{"formula": "hydroxylated m-ZrO2(-111) at a bridging OH coverage of 4.5 nm⁻²", "case": "C atom (bonded to 3 H and N; C-N 1.47 Å; one of 3 alike) of intact adsorbed Zr(NEtMe)4, surface coverage 0.75 nm⁻²", "xc": "r2SCAN+rVV10", "remark": "a bond of the surface opens", "d_min(C–H) [Å]": 1.09, "longest C–H bond length [Å]": 1.10, "vertical distance above the highest heavy atom of the adsorbate-free surface [Å]": 1.4}